Calculations on ordered Sc0.75In0.25N (Pmmm, No. 47) with r2SCAN meta-GGA (remark: without LO-TO splitting) yield an ω_max(Γ) of 607 cm^-1.

With r2SCAN+SOC, we obtain for TaVMoRu (P4mm, No. 99) ((100) biaxial strain, ε = +0.5%) an electronic density of states near the Fermi level (within about 0.2 eV) of 0.378 states/eV per atom, a mean magnitude of the group velocity on the Fermi surface of 3.852 10⁵ m/s, a strain energy E_s of 1.229 meV/atom and a mean in-plane stress σ_∥ (positive = tensile) of 2.530 GPa.